Simulation summary

- Co_Ni at the Σ7 (321)[-111] STGB in CsCl-type NiAl, 3.26 solute atoms per nm²: r2SCAN + Landauer transport (remark: this method missed its lab check on pure metals' clean boundaries; what a magnetic solute adds depends strongly on the functional; the functionals differ on the solute's moment; may not be converged) spin-up areal resistance 1.47 fΩ m², specific resistance, ↓ spin channel only 2.74 fΩ m²
- non-crystalline In–Ga–Zn oxide with [In]:[Ga]:[Zn] = 1:1:2, Zn atom (neighbours O at 1.93, 1.97 and 2.01 Å; H at 1.65 Å; nearest metal Zn at 2.77 Å; 1.65 Å from the defect) at interstitial H (charge -1; as H on metal; nearest metals Zn at 1.6 Å, Ga at 1.7 Å, Ga at 3.5 Å, In at 3.5 Å and In at 3.6 Å): LAK on r2SCAN geometries (remark: such values missed their lab check; a learned potential made the glass; usually not the lowest form at this charge) ⁶⁷Zn quadrupole coupling constant (C_Q) 9.3 MHz, asymmetry η_Q of the quadrupole coupling tensor 0.43
- pristine β-Ga2O3(010), Cl atom (in ClMoO2; bonded to Mo, and to Ga of the surface) of reacted MoO2Cl2 (split into ClMoO2 (on Ga and O) and Cl (on Ga)), coverage 0.73 per nm²: PBEsol ΔSCF on r2SCAN+rVV10 geometries (remark: its lab check passed, but had no case like this; the surface is metastable, as it has a lower form; other products may be lower) E_B(Cl 2p3/2) (adsorbate-free surface E_vac = 0, calibrated to one experimental line) 205.00 eV
- cubic zinc telluride, tin-for-tellurium substitution, charge -2, no free-carrier scattering, 1e20 defects/cm³: PBEsol (partly with r2SCAN force constants) + T-matrix and Boltzmann transport (remark: the same calculation in r2SCAN missed its lab check on dopants that give free carriers; the change in the bonds probably reaches beyond the atoms calculated) κ_L (300 K, defect mass perturbation only) 21.6 W/(m K)
- interstitial H near the interface of GeO2 on Ge(111), 1.2 Å into the amorphous GeO2 from interface 1, bonded to 1 O at charge +1, bonded to 1 O at charge -1, Fermi level at the VBM of Ge, against H2 molecules: r2SCAN meta-GGA (remark: one site in one model; the H stays a proton, with its electrons on the stack's own atoms; not checked against measurements) formation energy for a defect charge of 0 0.52 eV, formation energy for a defect charge of -1 0.73 eV
- silicon (100) surface in the 2×1 reconstruction with one chlorine atom bonded to each dimer atom, C atom (in C13H17HfO; bonded to 3 H and C; one of 2 alike) of reacted Hf(MeCp)2Me(OMe) (split into C13H17ClHfO (with Cl from the slab, with no bond to the surface) and CH3 (on Si)), coverage 0.42 per nm²: PBEsol ΔSCF on r2SCAN+rVV10 geometries (remark: its lab check passed, but had no case like this; other products may be lower) E_B(C 1s) (adsorbate-free surface E_vac = 0, calibrated to one experimental line) 289.88 eV
- CH3NCH2 on Si-terminated MnP-type RhSi(011) (cell axes b < a < c) pre-covered with 12.6 Si/nm², 1.58 nm² cell: RPBE//rev-vdW-DF2 (remark: the same calculation in rev-vdW-DF2 missed its lab check on clean surfaces; the surface itself rearranges; the search may have missed a lower arrangement of the layer) surface binding energy of the adsorbate, E_b (negative if bound) -0.89 eV, weakening of adsorption relative to the clean surface (positive if weaker) -0.14 eV
- MgZn3Se4 in P-43m, No. 215, interstitial palladium atom, an ordered alloy: r2SCAN with HSE06 band edges (remark: a lower state may be missing; such peaks were too low in GaN) E_em (radiative e⁻ capture, initial charge +1) 1.20 eV
- fluorinated monoclinic HfO2(-111), with 18.3 F per nm², one impact of a neutral 25 eV Cl atom, incident along the normal, on a line that passes 1.14 Å from F 1.0 Å above the top and 1.30 Å from Hf 0.5 Å below the top, slab at 0 K: r2SCAN+rVV10 on r2SCAN geometries (remark: not checked against measurements; one trajectory, not a mean; too near zero to tell its sign) permanent energy change of the relaxed substrate and any sputtered or scattered species at rest, referenced to the unbombarded substrate and free projectile 0.03 eV
- gas-phase dissociative electron attachment e⁻ + AlCl2(hmds) → AlCl(hmds) + Cl⁻, hmds: bis(trimethylsilyl)amido: B2GP-PLYP-D3(BJ)//ωB97X-D3(BJ) (remark: not checked against measurements) thermochemical threshold at 0 K 1.60 eV
- elementary step Si3H8* → SiH3SiHSiH3* + H* on the Cl-precovered (8.9 per nm²) Si-terminated IrSi(011) surface, axes b < a < c, 1.57 nm² cell: optB88-vdW//rev-vdW-DF2 (remark: the same calculation in rev-vdW-DF2 missed its lab check on clean surfaces' barriers; the layer rearranges into a higher form than its reference, and a lower one may exist) activation energy of the reverse reaction from the separately adsorbed products 1.19 eV
- bimolecular gas-phase exchange Ir(CH3)F5 + Al(CH3)3 → Ir(CH3)2F4 + Al(CH3)2F: ωB97X-D3(BJ) transition-state entropy at 298 K and 1 bar (relative to the separated reactants, quartet path, step 2 of 2) -160.3 J/(mol K), zero-point contribution to the transition-state enthalpy (relative to the separated reactants, quartet path, step 2 of 2) 0.6 kJ/mol
- reactant complex of the gas-phase abstraction Rh(MeCp)(chd) + CH3 → Rh(cyclo[C(CH2)CHCHCHCH])(chd) + CH4, doublet; chd: 1,3-cyclohexadiene: PBE0-D3(BJ)//ωB97X-D3(BJ) (remark: not checked against measurements) relative enthalpy ΔH at 298 K (isolated reactants taken as zero) -3.1 kJ/mol
- amorphous oxide of In and Ga in the atomic ratio 3:1, In atom (neighbours O at 2.09, 2.09, 2.18, 2.26, 2.28 and 2.32 Å; nearest metal Ga at 3.03 Å; 2.67 Å from the defect) at an O vacancy (charge +2; the missing O was bonded to 2 In and 2 Ga; nearest metals Ga at 2.0 Å, Ga at 2.1 Å, In at 2.6 Å, In at 2.7 Å and In at 3.6 Å): r2SCAN ΔSCF (remark: not checked against measurements; a learned potential made the glass; without the cell's charged background, about 0.2 eV higher per unit of positive charge) In 3d core-level binding energy shift relative to the In average in the defect-free film 0.16 eV
- gaseous MnCp(C2H4)(CO)2⁺, doublet, cation of: dicarbonyl(cyclopentadienyl)(ethylene)manganese: ωB97X-D3(BJ) shortest central atom–ligand distance d(Mn–C) 1.863 Å, longest center-to-ligand Mn–C distance 2.267 Å, bond angle ∠(C–Mn–C) 88 °, smallest C-Mn-C2H4 angle 94 degrees, largest C-Mn-C2H4 angle 96 degrees, smallest C–Mn–Cp(centroid) angle 119 °
- 4H-SiC in P63mc, Si on C's site next to a vacancy of C, on the quasi-cubic site of C and the quasi-cubic site of C, net spin 0 μB at charge +2 and 1 μB at charge +1: HSE06 hybrid DFT (remark: such barriers missed their lab check, and real ones can be far lower) Marcus barrier for electron capture in charge state +2 0.87 eV, classical hole trapping barrier from configuration-coordinate potential energy curves, defect charge +1 before capture 0.26 eV, Marcus barrier height for hole trapping at the defect with charge +1 0.21 eV